V5Si (space group Cmmm, #65), (100) face, d_slab = 8.1 Å by r²SCAN => electron work function 4.87 eV
Hf3Zn2In (space group P4/mmm, #123), (101) face, d_slab = 11.7 Å by r2SCAN+rVV10 => electron work function 4.13 eV
HfTaS3Se (space group Pm), sheet, 1 layer by TM (remark: doubtful) => electron work function 5.14 eV
Sc3Au2CuZn3 (space group P-62m, #189), (10-10) face, d_slab = 6.1 Å by r2SCAN+SOC => electron work function 3.51 eV
Ti5Co6Ni (space group Immm, #71), (001) face, d_slab = 17.8 Å by HSE06 => electron work function 4.49 eV
PdAg4Zn5 (space group P4/mmm, #123), (101) face, d_slab = 6.0 Å by mBEEF => electron work function 4.16 eV
WMoGeSi3 (space group Cmcm, #63), (010) face, d_slab = 7.9 Å by PBEsol => electron work function 4.46 eV
Ti6Ga2O (space group Fm-3m, #225), (111) face, d_slab = 13.9 Å by PBEsol => electron work function 4.34 eV
PtPd8 (space group I4/mmm, #139), (001) face, d_slab = 7.8 Å by BEEF-vdW => electron work function 5.35 eV
Ti2Te3 (space group C2/m, #12), (100) face, d_slab = 6.0 Å by PBEsol => electron work function 4.46 eV
La2AlSi (space group Pmc21), (010) surface, 12.1 Å film by PBEsol => electron work function 3.36 eV
Ca2YGa6, (10-10) thin film, ~13 Å thick ({11-20} of the parent hexagonal lattice) by r²SCAN => electron work function 4.17 eV